Compound  Space group  Functional  Result
Sr3Sc2Bi4  C2/m  r²SCAN+rVV10  electronic density of states N(EF) with SO coupling 0.49 per eV per atom
WRu5  P-62m, #189  r²SCAN  electronic density of states N(EF) with SO coupling 0.74 per eV per atom; cohesive energy with SOC 6.38 eV/atom
Sc2Hf3Zn2  R3m, #160  r²SCAN  electronic density of states N(EF) with SO coupling 0.48 per eV per atom; cohesive energy with SOC 4.29 eV/atom
Zr3Co2Au  P4/mmm, #123  r²SCAN  electronic density of states N(EF) with SO coupling 0.63 per eV per atom
Ta3Fe8Ga  P3m1, #156  r²SCAN  electronic density of states N(EF) with SO coupling 0.56 per eV per atom
YbY2Te3  P-3m1, #164  r²SCAN+rVV10  electronic density of states N(EF) with SO coupling 0.50 per eV per atom
Ti6Pd5Sn  Cmmm  r²SCAN  electronic density of states N(EF) with SO coupling 0.86 per eV per atom
CaSnSb  Cmcm, #63  r²SCAN+rVV10  electronic density of states N(EF) with SO coupling 0.43 per eV per atom